DFT results

We ran r2SCAN meta-GGA on BaZnGa2Si (No. 44) and found that its electrons per atom (filled shells, Ba 5p) is 5.9, its band centre from the Fermi level (filled shells, Ba 5p) is -13.63 eV, its electrons per atom (filled shells, Zn 3d) is 10, its band centre from the Fermi level (filled shells, Zn 3d) is -7.53 eV, its electrons per atom (filled shells, Ga 4s) is 1.2 and its band centre from the Fermi level (filled shells, Ga 4s) is -6.65 eV.
When YAgOSe (No. 129) is calculated with r2SCAN shifted to the HSE06 gap, the calculated onset above band gap is 0.04 eV, the onset of direct absorption at 10 per μm is 2.97 eV, the direct absorption at 589 nm is 1.6 per μm and the efficiency of an ideal solar cell 0.5 μm thick by direct absorption is 20.6 %.
We ran r2SCAN meta-GGA on Mg2WRh3 (No. 123) and found that its plasma frequency is 5.90 eV, its rms Fermi velocity is 5.58 ×10⁵ m/s, its resistivity times mean free path is 8.42 ×10⁻¹⁶ Ω m², its lowest plasma frequency is 5.58 eV, its highest plasma frequency is 6.05 eV and its resistivity times mean free path along best axis is 7.92 ×10⁻¹⁶ Ω m².
We ran r2SCAN + SOC on SrCaCdAs2 (No. 36) and found that its valence spin splitting is 8 meV, its valence spin splitting coefficient α is 0.38 eV Å and its conduction spin splitting is 0.00 meV.
We ran r2SCAN meta-GGA on Hf2ZrGa4 (No. 139) and found that its electrons per atom (filled shells, Ga 4p) is 2.2 and its band centre from the Fermi level (filled shells, Ga 4p) is -3.15 eV.
We ran r2SCAN meta-GGA on rock-salt YbO and found that its bulk over shear modulus is 1.38, its longitudinal sound speed is 4.74 km/s, its transverse sound speed is 2.87 km/s, its mean sound speed is 3.18 km/s, its Debye temperature is 396 K and its minimum lattice thermal conductivity is 1.0 W/(m K).
We ran r2SCAN meta-GGA on PdPtAl3 (No. 156) and found that its reflectance (450 nm) is 40 %, its reflectance (550 nm) is 53 %, its reflectance (633 nm) is 46 % and its reflectance (650 nm) is 45 %.
When VCr5Ir6 (Immm) is calculated with r2SCAN meta-GGA, the electrons per atom (filled shells, V 3d) is 3.8, the band centre from the Fermi level (filled shells, V 3d) is -2.54 eV, the electrons per atom (filled shells, Cr 3d) is 5.0, the band centre from the Fermi level (filled shells, Cr 3d) is -2.08 eV, the electrons per atom (filled shells, Ir 5d) is 7.9 and the band centre from the Fermi level (filled shells, Ir 5d) is -3.32 eV.
We ran r2SCAN+rVV10 on Cs3PtO2 (No. 58) and found that its bulk over shear modulus is 2.34, its longitudinal sound speed is 2.60 km/s, its transverse sound speed is 1.36 km/s, its mean sound speed is 1.52 km/s, its Debye temperature is 149 K and its minimum lattice thermal conductivity is 0.32 W/(m K).
We ran r2SCAN meta-GGA on ordered Ge0.5Si0.5 (No. 12) and found that its gap slope with pressure is 6.1 meV/GPa, its calculated gap slope with log volume is -0.48 eV, its calculated least direct gap slope with log volume is 0.10 eV and its hydrostatic bulk modulus is 78.8 GPa.
We ran r2SCAN meta-GGA on La2CoIr3Si4 (No. 115) and found that its elastic constant (C11) is 278 GPa, its elastic constant (C12) is 96.8 GPa, its elastic constant (C13) is 92.3 GPa, its elastic constant (C33) is 180 GPa, its elastic constant (C44) is 108 GPa and its elastic constant (C66) is 103 GPa.
We ran r2SCAN meta-GGA on LiH2AsO4 (Pna21) and found that its elastic constant (C11) is 43.6 GPa, its elastic constant (C12) is 25.9 GPa, its elastic constant (C13) is 28.1 GPa, its elastic constant (C22) is 59.9 GPa, its elastic constant (C23) is 26.0 GPa and its elastic constant (C33) is 61.5 GPa.